Calculated properties

Crystal & Symmetry & Case & Method & Remark & Surface energy γ [J/m^2] & experiment \\
\hline
anatase TiO2 & I41/amd & (110) surface, 5.3 Å film & DFT (PBEsol) & - & 1.07 & TiO2 (anatase, I41/amd): mean surface energy = 0.74 J/m² (anhydrous surface) \\
Ga2AlP3 & Imm2 & (100) surface, 3.9 Å film & SCAN & doubtful: it includes the strain energy of another functional's geometry & 0.77 & - \\
trigonal Sr$_{2}$CaF$_{6}$(11$\bar{2}$0) slab & #164 & 7.9 Å slab & DFT (PBEsol) & doubtful: it includes the strain energy of another functional's geometry & 0.56 & - \\
monoclinic MnReGe$_{2}$(001) slab & #4 & 9.6 Å slab & r2SCAN meta-GGA & doubtful: it includes the strain energy of another functional's geometry & 2.06 & - \\
α-LiAlO2 & R-3m & (11-20) surface, 4.2 Å film & SevenNet-l3i5 (machine-learned potential) & - & 2.05 & - \\
tetragonal silicon disulfide(110) slab & - & 10.0 Å slab & DFT (PBE) & - & 0.56 & - \\
alpha-cristobalite silicon dioxide(100) slab & #92 & 5.1 Å slab & MACE-MPA-0 (machine-learned potential) & - & 0.66 & SiO2 (amorphous): mean surface energy = 0.259 J/m² (296 K, heat of solution) \\
orthorhombic Be$_{3}$ZnO$_{4}$(010) slab & #38 & 10.2 Å slab & DFT-LDA & doubtful: it includes the strain energy of another functional's geometry & 3.89 & - \\
orthorhombic hafnia(100) slab & #29 & 5.2 Å slab & RPBE & doubtful: it includes the strain energy of another functional's geometry & 0.85 & - \\
tetragonal TiTaNbC$_{3}$(110) slab & #107 & 8.9 Å slab & MACE-MPA-0 (machine-learned potential) & - & 1.90 & - \\
tetragonal Al$_{5}$P$_{2}$As$_{3}$(100) slab & #119 & 5.9 Å slab & r2SCAN meta-GGA & - & 0.99 & - \\
cubic HfPtSi(110) slab & #216 & 4.3 Å slab & PW91 & doubtful: it includes the strain energy of another functional's geometry & 2.03 & - \\